{"formula": "gaseous CuCp(thf)", "case": "name: (cyclopentadienyl)(tetrahydrofuran)copper", "xc": "ωB97X-D3(BJ)", "Hirshfeld charge on the Cu atom [e]": 0.31, "Hirshfeld charge on the cyclopentadienyl ligand [e]": -0.48, "Hirshfeld charge on the tetrahydrofuran ligand [e]": 0.16}
{"formula": "gaseous Cu(PH3)", "case": "name: (phosphine)copper", "xc": "ωB97X-D3(BJ)", "Hirshfeld charge on the Cu atom [e]": -0.13, "Hirshfeld charge on the phosphine ligand [e]": 0.13, "Hirshfeld spin population on the Cu atom": 0.88, "Hirshfeld spin population on the phosphine ligand": 0.12}
{"formula": "gaseous CuCl(NCMe)⁻", "case": "doublet, anion of: (acetonitrile)chlorocopper", "xc": "ωB97X-D3(BJ)", "Hirshfeld charge on the Cu atom [e]": 0.20, "Hirshfeld charge on the Cl atom [e]": -0.55, "Hirshfeld charge on the acetonitrile ligand [e]": -0.65, "Hirshfeld spin population on the Cu atom": 0.06, "Hirshfeld spin population on the Cl atom": 0.00, "Hirshfeld spin population on the acetonitrile ligand": 0.93}
{"formula": "gaseous Cu(OtBu)⁺", "case": "doublet, cation of: (tert-butoxo)copper", "xc": "ωB97X-D3(BJ)", "Hirshfeld charge on the Cu atom [e]": 0.69, "Hirshfeld charge on the tert-butoxo ligand [e]": 0.31, "Hirshfeld spin population on the Cu atom": 0.07, "Hirshfeld spin population on the tert-butoxo ligand": 0.92}
{"formula": "gaseous Cu(acac)(CO)⁻", "case": "doublet, anion of: (acetylacetonato)(carbonyl)copper", "xc": "ωB97X-D3(BJ)", "remark": "the ion is at best metastable", "Hirshfeld charge on the Cu atom [e]": 0.23, "Hirshfeld charge on the acetylacetonato ligand [e]": -0.63, "Hirshfeld charge on the carbonyl ligand [e]": -0.59, "Hirshfeld spin population on the Cu atom": 0.22, "Hirshfeld spin population on the acetylacetonato ligand": 0.03, "Hirshfeld spin population on the carbonyl ligand": 0.75}
{"formula": "gaseous CuCl(PF3)⁻", "case": "doublet, anion of: chloro(trifluorophosphine)copper", "xc": "ωB97X-D3(BJ)", "Hirshfeld charge on the Cu atom [e]": 0.17, "Hirshfeld charge on the Cl atom [e]": -0.53, "Hirshfeld charge on the trifluorophosphine ligand [e]": -0.64, "Hirshfeld spin population on the Cu atom": 0.08, "Hirshfeld spin population on the Cl atom": 0.01, "Hirshfeld spin population on the trifluorophosphine ligand": 0.91}
{"formula": "gaseous Cu(allyl)⁺", "case": "doublet, cation of: (allyl)copper", "xc": "ωB97X-D3(BJ)", "Hirshfeld charge on the Cu atom [e]": 0.70, "Hirshfeld charge on the allyl ligand [e]": 0.29, "Hirshfeld spin population on the Cu atom": 0.15, "Hirshfeld spin population on the allyl ligand": 0.85}
{"formula": "gaseous CuCp(N2)⁺", "case": "doublet, cation of: (cyclopentadienyl)(dinitrogen)copper", "xc": "ωB97X-D3(BJ)", "remark": "a structure keeps a stray imaginary mode", "Hirshfeld charge on the Cu atom [e]": 0.54, "Hirshfeld charge on the cyclopentadienyl ligand [e]": 0.32, "Hirshfeld charge on the dinitrogen ligand [e]": 0.15, "Hirshfeld spin population on the Cu atom": 0.19, "Hirshfeld spin population on the cyclopentadienyl ligand": 0.80, "Hirshfeld spin population on the dinitrogen ligand": 0.01}
{"formula": "gaseous CuEt⁻", "case": "doublet, anion of: ethylcopper", "xc": "ωB97X-D3(BJ)", "Hirshfeld charge on the Cu atom [e]": -0.47, "Hirshfeld charge on the ethyl ligand [e]": -0.53, "Hirshfeld spin population on the Cu atom": 0.86, "Hirshfeld spin population on the ethyl ligand": 0.13}
{"formula": "gaseous CuO2", "case": "name: copper dioxide", "xc": "ωB97X-D3(BJ)", "remark": "a ground state's spin is unsure", "Hirshfeld charge on the Cu atom [e]": 0.57, "Hirshfeld charge on each O atom [e]": -0.28, "Hirshfeld spin population on the Cu atom": 0.60, "Hirshfeld spin population on each O atom": 1.2}
{"formula": "gaseous CuBr2", "case": "name: copper dibromide", "xc": "ωB97X-D3(BJ)", "Hirshfeld charge on the Cu atom [e]": 0.46, "Hirshfeld charge on each Br atom [e]": -0.23, "Hirshfeld spin population on the Cu atom": 0.48, "Hirshfeld spin population on each Br atom": 0.26}